Calculated properties

W self-diffusion along the Σ13 (510)[001] symmetric tilt grain boundary in bcc W by DFT (r2SCAN) (remark: this method missed its lab check) → formation energy of the W vacancy 1.72 eV, formation energy of the W self-interstitial 1.96 eV